Computed values

Q: What does r2SCAN+rVV10 give for a substrate-free ZrO2 film with a thickness of 8 cation layers, cut parallel to the (011) plane of the polar Pca21 crystal (polar c direction, ε∥ = -1.5% (biaxial), each 37 Å² cell carrying 1 extra OH⁻ on its positive surface and 1 extra H⁺ on its negative surface) (remark: not checked against measurements)?
A: The cation-plane spacing d(7–8), numbered inwards from the face at the positive end of the polarisation is 1.668 Å.

Q: What does r2SCAN+rVV10 give for a substrate-free HfO2 film with a thickness of 8 cation layers, cut parallel to the (101) plane of the polar Pca21 crystal (polar axis [001], positive face: F⁻ added, negative face: O → F, 1 each per 36 Å²) (remark: not checked against measurements)?
A: The cation-plane spacing d(7–8), numbered inwards from the face at the positive end of the polarisation is 1.640 Å.

Q: What does r2SCAN+rVV10 give for a free-standing (0001) film of 10 cation layers cut from wurtzite (P63mc) GaN (2×2 cell, with 3 × (F⁻ added on the positive face and H⁺ added on the negative face) per 35 Å² cell) (remark: not checked against measurements)?
A: The cation-plane spacing d(7–8), numbered inwards from the face at the positive end of the polarisation is 2.592 Å, the cation-plane spacing d(8–9), numbered inwards from the face at the positive end of the polarisation is 2.592 Å and the cation-plane spacing d(9–10), numbered inwards from the face at the positive end of the polarisation is 2.597 Å.

Q: What does r2SCAN+rVV10 give for a free-standing (-101) slab of monoclinic (P21/c) Hf0.5Zr0.5O2 with 16 cation layers (plane-by-plane Hf/Zr ordering, uncovered surfaces) (remark: not checked against measurements)?
A: The separation of cation layers 7 and 8 (layer 1 outermost, mean of the two faces) is 1.978 Å and the separation of cation layers 8 and 9 (layer 1 outermost, mean of the two faces) is 1.972 Å.